Computed values

Q: What does HSE06 (relaxed in HSE06) + transition-state theory with r2SCAN prefactors give for interstitial H in amorphous Ga-Zn-O with an Ga/Zn atomic ratio of 5/1 (model 7 (174 atoms/cell)) (remark: a learned potential made the glass; the activation energy is too high, to judge by measurements)?
A: The log10 of the defect diffusivity in cm²/s, charge +1, 100 °C is -16.9, the log10 of the defect diffusivity in cm²/s, charge +1, 200 °C is -13.6, the log10 of the defect diffusivity in cm²/s, charge +1, 300 °C is -11.5 and the log10 of the defect diffusivity in cm²/s, charge +1, 400 °C is -10.0.

Q: What does DD-PBE0 + transition-state theory with r2SCAN prefactors give for hydrogen interstitial (H_i) in a-In-Ga-Zn-O with In:Ga:Zn = 1:3:2 (model 8 (168 atoms/cell)) (remark: a learned potential made the glass; the activation energy is too high, to judge by measurements)?
A: The log10 of the defect diffusivity in cm²/s, charge +1, 100 °C is -17.3, the log10 of the defect diffusivity in cm²/s, charge +1, 200 °C is -14.0, the log10 of the defect diffusivity in cm²/s, charge +1, 300 °C is -11.8 and the log10 of the defect diffusivity in cm²/s, charge +1, 400 °C is -10.3.